| Crystal | Symmetry | Case | Theory | Remark | Result |
|---|---|---|---|---|---|
| Cd₂Zn₃Se₂Te₃ | Cm | (010) surface plane, 6.4 Å film | GGA-PBEsol | - | electron affinity 3.73 eV |
| Nb₅CrCN₅ | Pm | Ta_Nb (site 2 of 5), 1 in 10 | SevenNet-0 (machine-learned potential) | not the ground state | substitution energy -0.05 eV |
| CaZn₁₁ | I4₁/amd | V_Zn⁰ (site 3 of 3), 24-atom cell, Ca-rich | HSE | doubtful: it includes the strain energy of another functional's geometry | formation energy 0.57 eV |
| La6GeSe5 | C2/m | (010) surface, 6.4 Å film | r²SCAN | - | mean distance to the nearest neighbour 3.003 Å; distance between the film's outermost nuclei 4.371 Å; shortest distance between two atoms 2.935 Å |
| IrAsTe | Pmn2₁ | Ir_Te⁰, 24-atom cell | r²SCAN | doubtful: the moment doesn't fit the electron count, so bands are partly filled on this k-mesh | net spin moment of the cell 0.852 μB; largest spin moment on one atom 0.365 μB |
| Ta₂AgF₁₂ | P1̄ | - | DFT-LDA | - | density of states within about 0.4 eV of the Fermi level 0.248 states/eV per atom |
| NiGe | P4/nmm | (001) surface, 19.2 Å film | OFR2 | - | work function 4.65 eV |
| K₃ScCl₆ | R3̄ | - | HSE | - | lattice constant a 7.729 Å; lattice constant c 18.08 Å |
| NaLiSeO₄ | I4̄ | - | r2SCAN+D3(BJ) | - | electron effective mass 0.64 electron masses |
| Y₃Si₂ | P4/mbm | La_Y (4-fold site), 1 in 18 | HSE | - | density of states within about 0.4 eV of the Fermi level 0.633 states/eV per atom |
| CaCo₄Sn₆ | I4̄2m | - | PET-OMat-S (machine-learned potential) | - | lowest optical phonon at the zone centre (negative if imaginary) 60.55 cm⁻¹ |
| Ba₃La₄O₉ | R3 | P_O (site 3 of 3), 1 in 18 | r2SCAN+D3(BJ)-ATM | doubtful: it includes the strain energy of another functional's geometry | substitution energy 5.17 eV |